{"compound": "an O vacancy near the interface of nitrided SiO2 on the polar faces of 4H-SiC", "system": "0.9 Å into the amorphous SiO2 from interface 1, the Si face, (0001), of 4H-SiC against nitrided SiO2, at a site bonded to 2 Si", "method": "TASK", "remark": "one site in one model; one charge is only metastable; the same calculation in HSE06 missed its lab check", "thermodynamic charge-state transition energy (+2/+1) measured from the valence band top of 4H-SiC [eV]": -0.06, "thermodynamic charge-state transition energy (+2/0) measured from the valence band top of 4H-SiC [eV]": -0.24, "thermodynamic charge-state transition energy (+1/0) measured from the valence band top of 4H-SiC [eV]": -0.41}
{"compound": "an O vacancy near the interface of Al2O3 on 4H-SiC(0001)", "system": "0.8 Å into the amorphous Al2O3 from interface 1, the Si face, (0001), of 4H-SiC against Al2O3, at a site bonded to 1 Al + 1 Si", "method": "TASK", "remark": "one site in one model; a metastable level in HSE06; includes a wider rearrangement of the stack; the same calculation in HSE06 missed its lab check", "thermodynamic charge-state transition energy (+1/0) measured from the valence band top of 4H-SiC [eV]": 0.73}